Formula  Space group  Method  Result
Pd(NO3)2·2H2O  P2_1/c  r²SCAN+rVV10  mean Bader basin volume (Pd) 16.4 Å³; mean Bader basin volume (N) 5.1 Å³; mean Bader basin volume (H) 1.6 Å³; mean Bader basin volume (O) 14.1 Å³
C14H6Ag2N2NiO10  P-1  r²SCAN+rVV10  mean Bader basin volume (Ag) 21.7 Å³; mean Bader basin volume (Ni) 8.8 Å³; mean Bader basin volume (C) 8.4 Å³; mean Bader basin volume (O) 14.3 Å³; mean Bader basin volume (N) 8.5 Å³; mean Bader basin volume (H) 5.6 Å³
Ba2InS6Ta  P2_1/c  r²SCAN+rVV10  mean Bader basin volume (Ba) 25.6 Å³; mean Bader basin volume (In) 14.7 Å³; mean Bader basin volume (Ta) 12.0 Å³; mean Bader basin volume (S) 27.3 Å³
FeHP2O7 (iron(III) hydrogen diphosphate)  P2_1/c  r²SCAN+U  mean Bader basin volume (Fe) 7.6 Å³; mean Bader basin volume (H) 1.7 Å³; mean Bader basin volume (P) 2.8 Å³; mean Bader basin volume (O) 15.6 Å³
AlGa6Sc  P4/mmm  r²SCAN  mean Bader basin volume (Sc) 11.6 Å³; mean Bader basin volume (Ga) 18.7 Å³; mean Bader basin volume (Al) 12.9 Å³
B2 YIn  Pm-3m  r²SCAN  mean Bader basin volume (Y) 18.6 Å³; mean Bader basin volume (In) 34.3 Å³
Cs2AmCl4  I4/mmm  r²SCAN+rVV10  mean Bader basin volume (Cs) 40.8 Å³; mean Bader basin volume (Am) 22.0 Å³; mean Bader basin volume (Cl) 36.4 Å³
NiPt5  C2/m  r²SCAN  mean Bader basin volume (Ni) 10.1 Å³; mean Bader basin volume (Pt) 15.7 Å³
Ga5Rh3Sr2  Ibam  r²SCAN  mean Bader basin volume (Sr) 17.7 Å³; mean Bader basin volume (Rh) 22.5 Å³; mean Bader basin volume (Ga) 17.7 Å³
HfPdZn  P-62m  r²SCAN  mean Bader basin volume (Hf) 14.2 Å³; mean Bader basin volume (Pd) 21.2 Å³; mean Bader basin volume (Zn) 15.1 Å³
AgAl2PtTi2  P-6m2  r²SCAN  mean Bader basin volume (Ti) 11.2 Å³; mean Bader basin volume (Pt) 30.2 Å³; mean Bader basin volume (Ag) 24.9 Å³; mean Bader basin volume (Al) 9.2 Å³
CuPtScSn  F-43m  r²SCAN  mean Bader basin volume (Sc) 10.4 Å³; mean Bader basin volume (Pt) 23.7 Å³; mean Bader basin volume (Cu) 14.8 Å³; mean Bader basin volume (Sn) 19.0 Å³
GaSc6Si2  Immm  r²SCAN  mean Bader basin volume (Sc) 15.5 Å³; mean Bader basin volume (Ga) 35.8 Å³; mean Bader basin volume (Si) 27.9 Å³
CmI2Cl  C2/m  r²SCAN+rVV10  mean Bader basin volume (Cm) 20.6 Å³; mean Bader basin volume (I) 51.4 Å³; mean Bader basin volume (Cl) 34.8 Å³
C12H14N6O  Cc  r²SCAN+rVV10  mean Bader basin volume (C) 10.5 Å³; mean Bader basin volume (H) 6.4 Å³; mean Bader basin volume (O) 13.1 Å³; mean Bader basin volume (N) 12.4 Å³
Pt12VY3  P4/mmm  r²SCAN  mean Bader basin volume (Y) 12.1 Å³; mean Bader basin volume (V) 9.3 Å³; mean Bader basin volume (Pt) 18.3 Å³
Mn3Ni9Ga4  P4/mmm  r²SCAN  mean Bader basin volume (Mn) 10.5 Å³; mean Bader basin volume (Ni) 12.0 Å³; mean Bader basin volume (Ga) 12.1 Å³
Cl3FrTl2  I4/mmm  r²SCAN+rVV10  mean Bader basin volume (Fr) 41.5 Å³; mean Bader basin volume (Tl) 34.8 Å³; mean Bader basin volume (Cl) 35.2 Å³
C10H12La2O16  P21/c  r²SCAN+rVV10  mean Bader basin volume (La) 17.5 Å³; mean Bader basin volume (H) 4.5 Å³; mean Bader basin volume (C) 5.9 Å³; mean Bader basin volume (O) 15.0 Å³
BaOSb2Sc2  P4/mmm  r²SCAN+rVV10  mean Bader basin volume (Ba) 28.4 Å³; mean Bader basin volume (Sc) 11.0 Å³; mean Bader basin volume (Sb) 41.5 Å³; mean Bader basin volume (O) 15.3 Å³
CrIn3S8Zr3  P2_1/m  r²SCAN  mean Bader basin volume (In) 29.4 Å³; mean Bader basin volume (Cr) 10.0 Å³; mean Bader basin volume (Zr) 12.8 Å³; mean Bader basin volume (S) 26.8 Å³
Cl4CrMg  C2/c  r²SCAN+U+rVV10  mean Bader basin volume (Mg) 5.5 Å³; mean Bader basin volume (Cr) 11.5 Å³; mean Bader basin volume (Cl) 29.1 Å³
C18H8Ag3N3O3  C2/c  r²SCAN+rVV10  mean Bader basin volume (Ag) 20.2 Å³; mean Bader basin volume (C) 11.3 Å³; mean Bader basin volume (O) 15.7 Å³; mean Bader basin volume (N) 15.2 Å³; mean Bader basin volume (H) 6.3 Å³
Y2O3 (yttrium sesquioxide)  P2_1/m  r²SCAN  mean Bader basin volume (Y) 12.5 Å³; mean Bader basin volume (O) 15.0 Å³
Ca5In2Sn  I4/mcm  r²SCAN  mean Bader basin volume (Ca) 17.8 Å³; mean Bader basin volume (In) 50.6 Å³; mean Bader basin volume (Sn) 69.4 Å³
In5Th3  Cmcm  r²SCAN  mean Bader basin volume (Th) 27.2 Å³; mean Bader basin volume (In) 28.1 Å³
C20H24Cl6Sn2  P-1  r²SCAN+rVV10  mean Bader basin volume (Sn) 16.7 Å³; mean Bader basin volume (C) 10.0 Å³; mean Bader basin volume (H) 6.5 Å³; mean Bader basin volume (Cl) 33.1 Å³
Gd2O5Ti  Pnma  r²SCAN  mean Bader basin volume (Gd) 14.5 Å³; mean Bader basin volume (Ti) 7.7 Å³; mean Bader basin volume (O) 14.9 Å³
Mg3NiPd2  P4/mmm  r²SCAN  mean Bader basin volume (Mg) 5.5 Å³; mean Bader basin volume (Ni) 22.9 Å³; mean Bader basin volume (Pd) 25.5 Å³
B2Rh2Sr  I4/mmm  r²SCAN  mean Bader basin volume (Sr) 18.8 Å³; mean Bader basin volume (Rh) 18.0 Å³; mean Bader basin volume (B) 12.7 Å³
CrPdV2  P4/mmm  r²SCAN  mean Bader basin volume (V) 11.2 Å³; mean Bader basin volume (Cr) 13.7 Å³; mean Bader basin volume (Pd) 18.8 Å³
Cr6P4Ti  P-6m2  r²SCAN  mean Bader basin volume (Ti) 10.2 Å³; mean Bader basin volume (Cr) 10.4 Å³; mean Bader basin volume (P) 16.7 Å³